Computed values

1. Rh2Zn5 intermetallic [R-3m]: r²SCAN first-step mass loss due to Zn release 12.3 %
2. Y3C2 [C2/m]: r²SCAN atomic volume 20.5 Å3/atom
3. PdAg4Au7 intermetallic [P-1]: r²SCAN density 15.45 g/cm^3, decomposition energy ΔEd (compound minus competing phases) -1 meV per atom, cohesive energy 3.38 eV/atom, electronic density of states at the Fermi level N(EF) 0.25 per eV per atom
4. ThHg2Sn [Fm-3m], (100) surface: r²SCAN surface energy per unit area 0.57 J/m2
5. KNa(OH)2 [P21/m]: r²SCAN G 15 GPa, elastic modulus (E) 37 GPa
6. zinc beryllium telluride (Zn3BeTe4) [P-43m]: G0W0 from r2SCAN calculated minimum direct gap minus fundamental gap from G0W0, excluding exciton binding 0.00 eV
7. mercury molybdenum oxide (HgMoO4) [I41/a]: r²SCAN net spin moment 0.00 μB per atom
8. half-Heusler ZrPdGe: r²SCAN G 59 GPa, elastic modulus (E) 156 GPa
9. As2Se3 [C2/m]: HSE calculated energy band gap 1.06 eV; vs measured: As2Se3 (phase not stated): optical gap 1.78 eV (single crystal, 298 K, photon energy where absorption coefficient is 100 cm-1)
10. sodium tin bromide (Na2SnBr4) [Cmmm]: r2SCAN+rVV10 density 3.85 g/cm^3, decomposition energy ΔEd (compound minus competing phases) 26 meV per atom, cohesive energy 3.03 eV/atom
11. cerium aluminum silicide (Ce3Al4Si6) [P-3m1]: r²SCAN (remark: the magnetic order is undecided) net spin moment 0.24 μB per atom
12. nickel gold silicide (Ni4Au2Si7) [P-4m2], (001) surface, ISPIN = 1: r²SCAN surface energy per unit area 0.76 J/m2